Computed values

With strained cells' stresses (r2SCAN+rVV10), we obtain for K2Na2Sn2Sb2IBr in R3m (temperature: 600, bands: hse06, carriers: electrons, doping: 19) an AMSET input longitudinal modulus of 41 GPa.
With HSE06, we obtain for Cu2ZnGeTe4 in Pc a theoretical VBM–CBM gap of 0.8 eV.
Calculations on CoAl(BO3)2 in P21/c (no spin) with r²SCAN yield a formation energy of -2.4 eV atom⁻¹.
Calculations on LuInN2 (lutetium indium nitride) in P3m1 (temperature: 300) with r²SCAN yield a highest principal lattice thermal conductivity (LTC) at 300 K from an r2SCAN phonon BTE calculation of 21.99 W m-1 K-1, a lattice contribution to the thermal conductivity at 300 K (directional average, single isotope per element, r2SCAN + BTE) of 19.19 W m-1 K-1, a r2SCAN four-phonon scattering fraction for heat-carrying modes at 300 K of 7 %, a mean free path above which phonons carry half of the heat at 300 K (Boltzmann transport, r²SCAN) of 39.8 nm, a r2SCAN phonon thermal conductivity in the a direction at 300 K from Boltzmann transport theory of 21.99 W m-1 K-1 and a κL along b at 300 K (r2SCAN, phonon BTE) of 21.99 W m-1 K-1.
Calculations on CsLuMg2Se4 (cesium lutetium magnesium selenide) in P-3m1 (temperature: 300, mass of: Cs, mass: 39.1) with Boltzmann equation in PET-MAD, on a structure that the potential relaxed and DFT didn't, with Cs's mass set to 39.1 yield a coherence fraction κC/κL at 300 K (MLIP, BTE, one element's mass changed) of 2.00 %, a proportion of heat-carrying phonon scattering due to 4-phonon interactions at 300 K (Peierls-Boltzmann equation, machine-learning force field, one element assigned a different mass) of 9.0 %, a mean free path above which phonons carry half of the heat at 300 K (Boltzmann transport equation, machine-learned potential, altered mass for one element) of 29.6 nm, a κ_lat(300 K) along the a axis from the BTE with MLIP force constants and mass substitution on one element of 6.63 W m-1 K-1, a MLIP-based phonon thermal conductivity in the b direction at 300 K from Boltzmann transport theory with one element's mass artificially altered of 6.63 W m-1 K-1 and a lattice thermal conductivity along the c axis at 300 K (BTE, machine-learning potential) with the atomic mass of one element changed of 1.81 W m-1 K-1.
With r²SCAN, we obtain for VCoSi (vanadium cobalt silicide) in P-62m a magnetic moment per atom of 0.5 μB/atom.
With r²SCAN, we obtain for Li2BC11 in Pmm2 a shear modulus G of 114 GPa and a modulus of elasticity of 272 GPa.
With an index that was given by hand, we obtain for defect chalcopyrite ZnIn2Se4 (gap: HSE06, wavelength: 248, period: 100, width: 30, height: 150) (remark: with an index that was given by hand) an extinction ratio of the wire grid at 248 nm of 63.6 dB, an optical transmission through the wire-grid polarizer (WGP) at 248 nm of 41 %, a refractive index n of the film at 248 nm of 2.76 and a film extinction coefficient at 248 nm of 1.59.
With r²SCAN, we obtain for Ba3SrSc2Ta2O12 in P42/mcm a volumetric mass density of 6.88 g/cc, an energy relative to the most stable decomposition products of 6 meV per atom and a cohesive energy (E_coh) of 6.79 eV atom⁻¹.
Calculations on ZnIrTe (zinc iridium telluride) in F-43m with r2SCAN+rVV10 yield a magnetic moment per atom of 0.0 μB/atom.
With r2SCAN+rVV10, we obtain for Na2PO3 in C2/m a shear modulus G of 28 GPa and a modulus of elasticity of 70 GPa.
Calculations on Ca5In2P6 (calcium indium phosphide) in Pbam with r²SCAN yield an energy relative to the most stable decomposition products of 6 meV per atom.
With r²SCAN, we obtain for the (211) surface of Pt2Sn3Sb in Pn-3m a work function of 4.3 eV.
Calculations on La2BiO2 (lanthanum bismuth oxide) in Cmce with r2SCAN+rVV10 yield a magnetic moment per atom of 0.0 μB/atom.
With r²SCAN, we obtain for ZnGa3Al2As6 in P-4m2 a magnetic moment per atom of 0.0 μB/atom.
With r²SCAN, we obtain for NaMnTe2 in P-3m1 a shear modulus G of 14 GPa and a modulus of elasticity of 37 GPa.